First-principles data

According to PBE0-D3(BJ)//ωB97X-D3(BJ), the gas-phase electron-impact dissociative ionization TiClBr + e⁻ → Cl⁺ + TiBr + 2e⁻ (remark: not checked against measurements) has a reaction threshold energy from thermochemistry at 0 K of 17.91 eV.
According to HSE06, Tc on Hf's site in monoclinic HfO2 (P21/c) (net spin 2 μB at charge -1 and 1 μB at charge -2) has a generalized coordinate change ΔQ, charge states -1/-2 of 1.74 amu^½ Å and a max. atomic displacement, -1/-2 of 0.12 Å.
At the r2SCAN level, a Ga atom (bonded to 4 O; 3.44 Å from the defect) at interstitial H (charge -1; as a hydroxyl; nearest metals Zn at 2.5 Å, In at 2.6 Å, Zn at 2.6 Å, In at 3.0 Å and Zn at 3.0 Å) in low-density amorphous structure of InGaZnO4 at 4.75 grams per cubic centimetre (remark: such values missed their lab check; a learned potential made the glass; it may ionize in a larger cell; metals trap two of the electrons, and in HSE06 such forms are almost never as stable as charge +1) shows a gallium-71 quadrupolar coupling C_Q of 21.2 MHz and a η_Q of 0.31.
According to optB88-vdW//rev-vdW-DF2, the reaction COOH* → CO* + OH* on Si-terminated C49-TiSi2(021) (axes a < c < b) (remark: the same calculation in rev-vdW-DF2 missed its lab check) has an energy barrier for the surface reaction from the adsorbed initial state of 0.80 eV.
According to r2SCAN, substitutional Al complexed with a F interstitial in germanium (Ge) (expt. lattice, Q = -2) has an average partial charge from Bader analysis of 3 germanium atoms 2.5 Å away from the defect center of -0.41 e, an average partial charge from Bader analysis of 3 germanium atoms 3.1 Å away from the defect center of 0.10 e, a QTAIM charge of a single Ge atom 3.5 Å away from the defect centre of -0.27 e, an average partial charge from Bader analysis of 3 germanium atoms 3.6 Å away from the defect center of 0.03 e and an average partial charge from Bader analysis of 5 germanium atoms 4.3 Å away from the defect center of -0.01 e.
According to r2SCAN, carbon (C) (Fd-3m) (sheared along [1-10] on (111), cell otherwise free to relax) has a d_min(C–C) at peak stress (neighbor pairs of the unstrained lattice) of 1.46 Å and a longest C–C bond length at peak stress (bonds as defined in the unstrained crystal) of 1.67 Å.
At the PBEsol level, Lu3TlC (Pm-3m) (cell and coordinates from the r²SCAN meta-GGA) (remark: its Fermi surface is small, so slight doping could change this greatly) shows a specific Sharvin conductance, (001) plane of 0.0367 ×10¹⁵ S/m², a specific Sharvin conductance, (110) plane of 0.0337 ×10¹⁵ S/m² and a specific Sharvin conductance, (111) plane of 0.0344 ×10¹⁵ S/m².
At the rev-vdW-DF2 on r2SCAN+rVV10 geometries level, one Kr atom in non-crystalline SiO2 with 1 mol of OH per 6 mol of Si (simulation cell Si36O75H6) (min.-energy site, 1 cell, d(center–nearest atom) = 3.48 Å in pristine glass, min. contact d(Kr···O) = 3.50 Å) (remark: not checked against measurements; the glass is a bond-switching model) shows an incorporation energy relative to the isolated gas species (negative if bound) of -0.35 eV.
At the binary-encounter-Bethe (BEB) theory on Hartree-Fock orbitals with an ωB97M-V threshold level, gaseous YCp (name: (cyclopentadienyl)yttrium) (remark: not checked against measurements; Hartree-Fock's electronic state may differ from DFT's; a ground state's spin is unsure) shows a total electron ionization cross section at 8 eV of 2.53 Å², a total electron ionization cross section at 10 eV of 4.23 Å², a total electron ionization cross section at 12 eV of 5.96 Å², a total electron ionization cross section at 15 eV of 7.84 Å², a total electron ionization cross section at 20 eV of 10.7 Å² and a total electron ionization cross section at 30 eV of 14.3 Å².
According to r2SCAN molecular dynamics, a struck N lattice atom in trisilicon tetranitride (Si3N4) (182-atom β-Si3N4 cell at 0 K, struck atom outside the threefold axes with 3 bonds to Si, momentum tilted approx. 3° from [0001] and 34° from the direction of a bonded neighbour, N atom at forward distance 2.9 Å and lateral offset 0.1 Å) (remark: not checked against measurements; from the kinematics of one head-on collision with a free atom) has a minimum hydrogen ion kinetic energy to reach the recoil threshold for any stable defect of 78.6 eV, a minimum helium ion kinetic energy to reach the recoil threshold for any stable defect of 28.5 eV, a minimum boron ion kinetic energy to reach the recoil threshold for any stable defect of 20.0 eV, a minimum fluorine ion kinetic energy to reach the recoil threshold for any stable defect of 20.2 eV, a minimum argon ion kinetic energy to reach the recoil threshold for any stable defect of 25.6 eV and a minimum arsenic ion kinetic energy to reach the recoil threshold for any stable defect of 37.1 eV.
According to rev-vdW-DF2, the band of the O-H stretch of OH bonded to Si (4 modes per cell) on Si(100)-(2×1) surface made up of H–Si–Si–OH dimers with all OH groups on one side of the row (cell area 1.2 nm²) has a bond length averaged over the stretching bonds of 0.974 Å.
According to r2SCAN molecular dynamics, the recoil ejection of OH from the surface of 4H-SiC(0001), with one OH on each top Si atom (6.957 eV of recoil energy imparted along the outward normal to the entire OH moiety, attached via 1 O–Si bond with its O lying 0.41 Å beneath the topmost atom, 0.98 nm² simulation cell, 0 K, single run) has a backward pull on the OH unit 6.34 fs into the trajectory of 4.22 eV/Å, a backward pull on the OH unit 13.87 fs into the trajectory of 3.04 eV/Å, a backward pull on the OH unit 22.73 fs into the trajectory of 1.73 eV/Å, a backward pull on the OH unit 33.23 fs into the trajectory of 0.98 eV/Å, a backward pull on the OH unit 46.73 fs into the trajectory of 0.49 eV/Å and a backward pull on the OH unit 61.73 fs into the trajectory of 0.28 eV/Å.
At the ωB97M-V//PBE0-D3(BJ) level, the gas-phase reaction Al(CH3CH(CH2)CH3)2(EtCp) → Al(CH3CH(CH2)CH3)2 + EtCp (remark: not checked against measurements) shows a heat of reaction, ΔH, at 298 K of 349.5 kJ mol⁻¹.
According to rev-vdW-DF2//r2SCAN+rVV10, the reaction 1/2 Cl2(g) → Cl(surface) on RuAl(110) surface carrying 4.0 adsorbed chlorine atoms per nm², with no adsorbates beforehand (1.00 nm² surface cell) (remark: r2SCAN+rVV10 missed its lab check; r2SCAN+rVV10's magnetism here may be an artefact) has an average reaction energy from zero to this coverage of -2.27 eV and a mean differential reaction energy over the coverage step from 1.0 per nm² to this coverage of -2.27 eV.
According to HSE06, substitutional Fe on the Ga site in corundum-type gallium sesquioxide has a nearest-neighbour Fe–O distance, charge state -1 of 1.99 Å and a displacement of Fe from the lattice site in charge state -1 of 0.06 Å.
According to PBEsol, H on N's site in BN (F-43m) (charge -2, H relaxed off the site, like an interstitial beside a vacancy) (remark: from a small supercell, whose images affect the defect strongly; rough, as a distortion around the defect is nearly unstable) has a longitudinal spring constant between hydrogen and its nearest nitrogen atom among the neighbors of its relaxed and initial positions of 24.2 eV/Å², a H–N stretching force constant for the 2nd to 3rd nearest N atoms among the neighbors of H and of its initial site of -0.8 eV/Å², a longitudinal spring constant between hydrogen and its nearest boron atom among the neighbors of its relaxed and initial positions of 0.8 eV/Å², a H–B bond-stretching force constant k (2nd closest B among the neighbours of H and of its original site) of 3.1 eV/Å², a H–B stretching force constant for the 3rd to 4th nearest B among the neighbors of H and of its initial site of 0.1 eV/Å² and a H–B bond-stretching force constant (5th closest B atom among the neighbours of H and of its original site) of -0.2 eV/Å².